Simulation summary

* Rb2WOCl5 (I4mm, tetragonal), +0.75% strain applied along the [001] axis: BLYP near-Fermi-level density of states (DOS, window half-width ≈ 0.2 eV) 0.443 states/eV per atom
* YCo2Zn (R3m, rhombohedral): PBEsol+SOC near-Fermi-level density of states (DOS, window half-width ≈ 0.2 eV) 1.031 states/eV per atom, largest local magnetic moment (spin contribution) 1.212 μB, largest magnitude of the atomic orbital moment μL 0.064 μB
* TiCuB (P-3m1, trigonal): HSE06 hybrid DFT near-Fermi-level density of states (DOS, window half-width ≈ 0.2 eV) 0.311 states/eV per atom
* Zr5Zn (P-62m, hexagonal): HSE06 hybrid DFT near-Fermi-level density of states (DOS, window half-width ≈ 0.2 eV) 0.539 states/eV per atom
* Ca2PtAu (Fm-3m, cubic): DFT (PBEsol) near-Fermi-level density of states (DOS, window half-width ≈ 0.2 eV) 0.464 states/eV per atom, mean Fermi velocity ⟨vF⟩ 7.017 10⁵ m/s, modulus of rigidity (Hill average) 28.93 GPa, Young's modulus (Voigt–Reuss–Hill average) 76.05 GPa, c11 98.12 GPa, c12 53.41 GPa
* ScZrGa4 (F-43m, cubic): HSE06 hybrid DFT near-Fermi-level density of states (DOS, window half-width ≈ 0.2 eV) 0.320 states/eV per atom, modulus of rigidity (Hill average) 78.95 GPa, Young's modulus (Voigt–Reuss–Hill average) 190.1 GPa, c11 223.6 GPa, c12 48.68 GPa, c44 73.73 GPa
* Ca2Pd3Au (R-3m, rhombohedral): v2-sregTM near-Fermi-level density of states (DOS, window half-width ≈ 0.2 eV) 0.441 states/eV per atom
* IrPtGe (F-43m, cubic): HSE06 hybrid DFT near-Fermi-level density of states (DOS, window half-width ≈ 0.2 eV) 0.255 states/eV per atom, mean Fermi velocity ⟨vF⟩ 12.07 10⁵ m/s
* LaScS2 (R-3m, rhombohedral): WC+SOC near-Fermi-level density of states (DOS, window half-width ≈ 0.2 eV) 0.527 states/eV per atom, mean Fermi velocity ⟨vF⟩ 5.625 10⁵ m/s
* MoPtSe4 (P-6m2, hexagonal): r²SCAN+rVV10 near-Fermi-level density of states (DOS, window half-width ≈ 0.2 eV) 0.518 states/eV per atom
* MnFe2ZnN (P4/mmm, tetragonal): HSE06 hybrid DFT near-Fermi-level density of states (DOS, window half-width ≈ 0.2 eV) 0.273 states/eV per atom, spin polarization P close to the Fermi level -58.66 %, largest local magnetic moment (spin contribution) 3.494 μB
* TaIn (P213, cubic): DFT (PBEsol) near-Fermi-level density of states (DOS, window half-width ≈ 0.2 eV) 0.861 states/eV per atom